When In₃Au₈Pd₁₂Mn(0001) in P3m1, trigonal (slab: large) is calculated with RPBE, the RPBE ΔE_ads(*O) is 2.82 eV, the OOH adsorption energy using the revised PBE functional of Hammer, Hansen and Nørskov is 4.64 eV and the E_ads(O) − E_ads(OOH) (RPBE) is -1.82 eV.

When Fe3C-type Pt₃Si is calculated with PBEsol, the average volume per atom is 14.6 Å³ per atom.

When Mn₂Nd₂Ca₂O₉ in P321, trigonal is calculated with HSE06 (remark: 4f levels left out), the calculated band gap is 4.16 eV.

When PtW₈Ta₈C₈N₇ in P6̄m2, hexagonal is calculated with r2SCAN, the ΔE_f is -0.69 eV/atom.